## ReMoS₂Te₂ (space group P3m1, #156)
PBE+D3(BJ) results
formation energy: -0.3 eV/atom

## NbVN₂ (space group P6̄, #174)
PBE results
remark: doubtful: it includes the strain energy of another functional's geometry
formation energy: -1.1 eV/atom

## AgPb (space group Pm3̄m, #221)
PET-OMat-S (machine-learned potential) results
formation energy: 0.1 eV/atom

## rutile niobium(IV) oxide
WC results
remark: doubtful: it includes the strain energy of another functional's geometry
formation energy: -2.7 eV/atom
measured: formation enthalpy -190.9 kcal/mol, or -2.759 eV/atom (tetragonal, TiO2 type, 298 K)

## WRe₂S₆, two-dimensional crystal
PBEsol results
formation energy: -0.5 eV/atom

## LiSbS3 (space group R3c)
PBE results
formation energy: -0.4 eV/atom

## CaSrNb₂O₆ (space group P4/mmm, #123)
SevenNet-0 (machine-learned potential) results
formation energy: -2.7 eV/atom

## K2NiAs2 (space group Cmcm)
LDA results
formation energy: -0.4 eV/atom

## Fe₂SSe (space group P4mm, #99)
rVV10 results
remark: doubtful
formation energy: -0.4 eV/atom

## Mn₃Cu₃CdAl₅ (space group P4mm, #99)
PBEsol results
formation energy: -0.2 eV/atom

## magnesium hafnate (space group Cmce, #64)
PBE results
formation energy: -3.1 eV/atom

## B₂Al₄PAs₅ (space group Cm, #8)
r2SCAN results
remark: doubtful: it includes the strain energy of another functional's geometry
formation energy: -0.3 eV/atom

## zirconium(IV) selenide (space group Pa3̄, #205)
LDA results
remark: doubtful: it includes the strain energy of another functional's geometry
formation energy: -1.1 eV/atom

## Hf₅S₇Se₃ (space group P3m1, #156)
r2SCAN+D3(BJ) results
remark: doubtful: it includes the strain energy of another functional's geometry
formation energy: -1.8 eV/atom

## Ti₄InAl₃ (space group Cmmm, #65)
r2SCAN results
formation energy: -0.4 eV/atom

## A-type yttrium sesquioxide (space group P3̄m1, #164)
MACE-MPA-0+D3(BJ) (machine-learned potential) results
formation energy: -3.7 eV/atom
measured: Y2O3 (Ia-3): formation enthalpy -3.9523 eV/atom